Computed values

Task: estimate the RPBE result for Mg at the Σ5 (210)[001] symmetric tilt grain boundary of Rh (fcc) (number of solute atoms per unit GB area = 1.24 nm⁻²) (remark: the same calculation in r2SCAN missed its lab check).
Answer: segregation energy at the most favorable segregation site, referenced to the lowest-energy bulk Rh site (negative means segregation is favorable) -0.47 eV